free-standing (010) slab of antipolar orthorhombic (Pbca) HfO2 with 8 cation layers, indices defined for lattice constants 10.0, 5.2, 5.0 Å, nothing adsorbed / one-shot HSE06 on r2SCAN+rVV10 orbitals and geometries (remark: this method missed its lab check; the k-mesh can miss a band edge) / E_vac − E_VBM(bulk) averaged over both surfaces: 10.06 eV
vacuum-separated Hf0.5Zr0.5O2 (101) slab containing 8 cation planes and constructed from the non-centrosymmetric orthorhombic structure (space group Pca2_1), polar axis c, Hf and Zr in alternate planes, with 1 × (O replaced by N on the positive face and O replaced by F on the negative face) per 37 Å² cell / one-shot HSE06 on r2SCAN+rVV10 orbitals and geometries (remark: not checked against measurements; the k-mesh can miss a band edge) / ionization potential E_vac − E_VBM at the positively polarized surface: 7.09 eV / ionisation energy at the polarisation's negative face: 7.72 eV / EA (positive polar face): 2.20 eV / χ (P⁻ surface): 2.83 eV / calculated energy band gap (counting any surface states): 4.9 eV
free-standing cubic (P-43m) ZrO2(111) slab with 4 cation layers, uncovered surfaces, symmetry kept fixed / HSE06 on r2SCAN+rVV10 geometries (remark: this method missed its lab check; keeps its phase only while its symmetry is held; the k-mesh can miss a band edge) / ionisation energy I from bulk Ev at the face with higher E_vac: 8.33 eV / ionization energy from the bulk VBM at the surface with the lower vacuum level: 8.27 eV